Computed values

Q: What does r²SCAN-D4//ωB97X-D3(BJ) give for the gas-phase dissociative ionization e⁻ + BMe2(OiPr) → BMe(OiPr) + CH3⁺ + 2 e⁻ (remark: not checked against measurements)?
A: The 0 K thermochemical threshold energy is 14.16 eV.

Task: estimate the r²SCAN-D4//ωB97X-D3(BJ) result for the gas-phase reaction e + CaF → F⁺ + Ca + 2e (remark: not checked against measurements).
Answer: 0 K thermochemical threshold energy 23.42 eV

Task: estimate the CCSD(T)//ωB97X-D3(BJ) result for the gas-phase dissociative electron attachment e⁻ + nBuOH → CH3CH2CH2CHOH + H⁻ (parent molecule: 1-butanol) (remark: not checked against measurements).
Answer: 0 K thermochemical threshold energy 3.31 eV

Q: What does PBE0-D3(BJ)//ωB97X-D3(BJ) give for the gas-phase dissociative ionization e⁻ + HfMeF2 → HfMeF⁺ + F + 2 e⁻ (remark: not checked against measurements)?
A: The 0 K thermochemical threshold energy is 13.60 eV.